Computed values

O2 on Co(0001); rev-vdW-DF2 (remark: some starts fell apart, so it may be short-lived); shortest interfacial O–Co bond, adsorbate O to surface Co 1.95 Å; d_O–O of the adsorbed species 1.34 Å